Computed values

K0.5Na0.5Ta0.5Nb0.5O3–BiScO3 heterointerface, strained to K0.5Na0.5Ta0.5Nb0.5O3 (001) / a dielectric-dependent hybrid + spin-orbit coupling / valence-band edge of the first layer above that of the second layer: -0.818 eV / calculated band gap of the first layer: 3.46 eV / calculated band gap of the second layer: 3.61 eV
Fm-3m Pt(111)/R-3m Bi3Se4(0001), lattice match 2 / r²SCAN+rVV10 / interface separation energy: 2.24 J m⁻² / minimum interfacial distance: 2.43 angstrom / work function of the film minus that of the substrate: 0.996 eV
P-6m2 WN(10-10)/R-3m CdCN2(01-12) contact / r²SCAN+rVV10 with HSE06 band edges (remark: this method failed a lab check: a barrier's change between two metals on one substrate) / electron Schottky barrier: 2.15 eV / hole Schottky barrier: 1.45 eV
Fm-3m CaTe(100)/Fm-3m PbPo(100) / r²SCAN+rVV10 / interface separation energy: 0.733 J m⁻² / minimum interfacial distance: 3.24 angstrom / interface dipole Δ: -0.444 eV
Fm-3m Cu(111)/C2/m Ga2O3(100) contact / r²SCAN+rVV10 with HSE06 band edges (remark: this method failed a lab check: a barrier's change between two metals on one substrate) / electron Schottky barrier: 0.560 eV / hole Schottky barrier: 3.61 eV [experiment: Cu on Ga2O3 (β): Schottky barrier for electrons 1.13 eV (n-type, doping 5-8E18 per cm3, e-beam evaporated contact, ideality factor 1.53, I-V)]
R-3 Te4O9(0001)/P-3m1 HfS2(0001) / r²SCAN+rVV10 / interface separation energy: 0.273 J m⁻² / minimum interfacial distance: 3.23 angstrom / interface dipole Δ: 0.0195 eV
PbZr0.75Sn0.25O3/Ba0.5Sr0.5HfO3 on SrHf0.75Ti0.25O3(001) / a dielectric-dependent hybrid + spin-orbit coupling / valence-band edge of the first layer above that of the second layer: 1.15 eV / calculated band gap of the first layer: 3.04 eV / calculated band gap of the second layer: 6.00 eV
interface between W and AlSb(110) / r²SCAN with HSE06 band edges (remark: this method failed a lab check: a barrier's change between two contacts on one III–V crystal; this method failed a lab check: a barrier's change between two nitrides or other such compounds on Si or Ge) / electron Schottky barrier: 0.842 eV / hole Schottky barrier: 0.729 eV
Pnma Sr2Sn(100)/Fd-3m Si(110), lattice match 2 / r²SCAN+rVV10 / interface separation energy: 1.46 J m⁻² / minimum interfacial distance: 2.62 angstrom / interface dipole Δ: -3.03 eV
P6/mmm SrAg5(10-10)/Fdd2 Sr3P4(010) / r²SCAN+rVV10 / minimum interfacial distance: 2.51 angstrom / interface dipole Δ: 1.43 eV
C2/c Bi2Se3O10(100) on Fd-3m Si(100) / r²SCAN+rVV10 with HSE06 band edges / valence-band edge of the film above that of the substrate: -3.08 eV / conduction-band edge of the film above that of the substrate: 0.501 eV
C2221 Y3TaO7(110) on R-3m SnSb2Te4(0001) / r²SCAN+rVV10 / interface separation energy: 0.405 J m⁻² / minimum interfacial distance: 2.66 angstrom / interface dipole Δ: 0.197 eV
Fm-3m Pt(111)/P212121 ZnO2H2(001), lattice match 2 / r²SCAN+rVV10 (remark: this method failed a lab check: work of separation) / interface separation energy: 1.39 J m⁻²
orthorhombic InAlN2 (No. 33) / r²SCAN / total magnetic moment per atom: 0.00 μB per atom
I-4 Ni3P(110) on Cc Cu2SnS3(010) / r²SCAN+rVV10 (remark: this method failed a lab check: work of separation) / interface separation energy: 1.50 J m⁻²
I41/a BaMoO4(112)/Fd-3m Si(100), lattice match 3 / r²SCAN+rVV10 / interface separation energy: 1.04 J m⁻² / minimum interfacial distance: 1.73 angstrom / interface dipole Δ: -1.83 eV
a-HfO2 covered by CaNi / r²SCAN (remark: a learned potential made the glass; this method failed a lab check: effective work function on HfO₂) / gate electrode EWF: 3.30 eV
I4/mcm Hf2Ge(101)/F-43m GaP(110) contact / r²SCAN+rVV10 with HSE06 band edges (remark: this method failed a lab check: a barrier's change between two metals on one substrate) / electron Schottky barrier: 1.30 eV / hole Schottky barrier: 0.912 eV
P63/mmc Zr(10-11)/R-3m Ba3V2O8(01-12), lattice match 3 / r²SCAN+rVV10 / minimum interfacial distance: 2.08 angstrom / interface dipole Δ: 1.85 eV
I4/mmm TiGa3(001)/I-42d MgGeP2(001) contact / r²SCAN+rVV10 with HSE06 band edges (remark: this method failed a lab check: a barrier's change between two metals on one substrate) / electron Schottky barrier: 1.26 eV / hole Schottky barrier: 0.823 eV
P4/nmm LaOF(100) on top of F-43m BeS(110) / r²SCAN+rVV10 with HSE06 band edges / valence-band edge of the film above that of the substrate: -0.811 eV / conduction-band edge of the film above that of the substrate: 1.50 eV
ZrSe2 on PbI2 / r²SCAN+rVV10 / interface binding energy: 10.4 meV Å⁻² / interfacial distance: 3.59 angstrom / interface dipole Δ: 0.0971 eV
Pmmn CuTe(001) on F-43m ZnSe(110) / r²SCAN+rVV10 / minimum interfacial distance: 3.63 angstrom / interface dipole Δ: -0.265 eV
Fd-3m Ge(111) on top of P42/nmc HfO2(101), lattice match 2 / r²SCAN+rVV10 with HSE06 band edges / valence-band edge of the film above that of the substrate: 5.17 eV / conduction-band edge of the film above that of the substrate: -0.468 eV [experiment: the interface of Ge with HfO2: valence band offset 3 eV (Ge's edge is the higher, film, oxide grown by MOCVD, internal photoemission), conduction band offset 2 eV (HfO2's edge is the higher, film, oxide grown by ALD, internal photoemission)]